First-principles data

With r²SCAN, we obtain for hexagonal YIn<sub>2</sub> in P6/mmm, No. 191 a bare plasma frequency ω<sub>pl</sub> of 4.73 eV, a root-mean-square Fermi velocity of 6.85 ×10⁵ m/s, a ρ·λ of 16.9 ×10⁻¹⁶ Ω m², a lowest Drude plasma frequency of 4.32 eV, a maximum plasma energy ħω_p of 5.46 eV and a resistivity–mean free path product along the best axis of 13.4 ×10⁻¹⁶ Ω m². Calculations on Ca2PtZn3Ge4 in P-4m2 with r²SCAN yield a bare plasma frequency ω<sub>pl</sub> of 4.80 eV, a root-mean-square Fermi velocity of 6.97 ×10⁵ m/s, a ρ·λ of 16.2 ×10⁻¹⁶ Ω m², a lowest Drude plasma frequency of 3.53 eV, a maximum plasma energy ħω_p of 5.32 eV and a resistivity–mean free path product along the best axis of 13.9 ×10⁻¹⁶ Ω m². With r²SCAN+rVV10, we obtain for triclinic C<sub>20</sub>H<sub>28</sub>AuS<sub>6</sub> in P-1, No. 2 a bare plasma frequency ω<sub>pl</sub> of 0.72 eV, a root-mean-square Fermi velocity of 1.81 ×10⁵ m/s, a ρ·λ of 177 ×10⁻¹⁶ Ω m², a lowest Drude plasma frequency of 0.01 eV, a maximum plasma energy ħω_p of 1.20 eV and a resistivity–mean free path product along the best axis of 64.6 ×10⁻¹⁶ Ω m². With r²SCAN, we obtain for tetragonal Nb<sub>2</sub>Pd<sub>9</sub>Pt in P4/mmm, No. 123 a bare plasma frequency ω<sub>pl</sub> of 3.45 eV, a root-mean-square Fermi velocity of 4.59 ×10⁵ m/s, a ρ·λ of 21.5 ×10⁻¹⁶ Ω m², a lowest Drude plasma frequency of 2.01 eV, a maximum plasma energy ħω_p of 3.99 eV and a resistivity–mean free path product along the best axis of 16.0 ×10⁻¹⁶ Ω m². With r²SCAN, we obtain for tetragonal Ti<sub>2</sub>RhCu in P4/mmm, No. 123 a bare plasma frequency ω<sub>pl</sub> of 3.09 eV, a root-mean-square Fermi velocity of 2.93 ×10⁵ m/s, a ρ·λ of 16.6 ×10⁻¹⁶ Ω m², a lowest Drude plasma frequency of 2.73 eV, a maximum plasma energy ħω_p of 3.25 eV and a resistivity–mean free path product along the best axis of 16.0 ×10⁻¹⁶ Ω m². Calculations on cubic InTi<sub>4</sub>S<sub>8</sub> in F-43m, No. 216 with r²SCAN yield a bare plasma frequency ω<sub>pl</sub> of 0.36 eV, a root-mean-square Fermi velocity of 0.97 ×10⁵ m/s and a ρ·λ of 390 ×10⁻¹⁶ Ω m². With r²SCAN, we obtain for orthorhombic Ba<sub>2</sub>Ag<sub>3</sub>Zn<sub>2</sub> in Cmcm, No. 63 a bare plasma frequency ω<sub>pl</sub> of 3.14 eV, a root-mean-square Fermi velocity of 4.20 ×10⁵ m/s, a ρ·λ of 23.3 ×10⁻¹⁶ Ω m², a lowest Drude plasma frequency of 2.56 eV, a maximum plasma energy ħω_p of 3.47 eV and a resistivity–mean free path product along the best axis of 19.6 ×10⁻¹⁶ Ω m². Calculations on tetragonal Y<sub>2</sub>FeRuSi<sub>2</sub> in P-4m2, No. 115 with r²SCAN yield a bare plasma frequency ω<sub>pl</sub> of 1.89 eV, a root-mean-square Fermi velocity of 2.35 ×10⁵ m/s, a ρ·λ of 35.4 ×10⁻¹⁶ Ω m², a lowest Drude plasma frequency of 1.83 eV, a maximum plasma energy ħω_p of 2.01 eV and a resistivity–mean free path product along the best axis of 35.2 ×10⁻¹⁶ Ω m². With r²SCAN, we obtain for hexagonal Rh<sub>3</sub>Sb in P6<sub>3</sub>/mmc, No. 194 a bare plasma frequency ω<sub>pl</sub> of 3.89 eV, a root-mean-square Fermi velocity of 3.53 ×10⁵ m/s, a ρ·λ of 12.2 ×10⁻¹⁶ Ω m², a lowest Drude plasma frequency of 3.40 eV, a maximum plasma energy ħω_p of 4.72 eV and a resistivity–mean free path product along the best axis of 8.88 ×10⁻¹⁶ Ω m². With r²SCAN+rVV10, we obtain for BaPd3Bi in Imma a bare plasma frequency ω<sub>pl</sub> of 2.97 eV, a root-mean-square Fermi velocity of 4.00 ×10⁵ m/s, a ρ·λ of 24.9 ×10⁻¹⁶ Ω m², a lowest Drude plasma frequency of 2.70 eV, a maximum plasma energy ħω_p of 3.14 eV and a resistivity–mean free path product along the best axis of 23.8 ×10⁻¹⁶ Ω m². Calculations on Lu4C7 in P21/c with r²SCAN yield a bare plasma frequency ω<sub>pl</sub> of 0.84 eV, a root-mean-square Fermi velocity of 4.14 ×10⁵ m/s, a ρ·λ of 299 ×10⁻¹⁶ Ω m², a lowest Drude plasma frequency of 0.32 eV, a maximum plasma energy ħω_p of 1.15 eV and a resistivity–mean free path product along the best axis of 173 ×10⁻¹⁶ Ω m². Calculations on orthorhombic Sc<sub>4</sub>GaBiN in Cmcm, No. 63 with r²SCAN yield a bare plasma frequency ω<sub>pl</sub> of 1.63 eV, a root-mean-square Fermi velocity of 1.96 ×10⁵ m/s, a ρ·λ of 38.5 ×10⁻¹⁶ Ω m², a lowest Drude plasma frequency of 1.55 eV, a maximum plasma energy ħω_p of 1.74 eV and a resistivity–mean free path product along the best axis of 33.1 ×10⁻¹⁶ Ω m².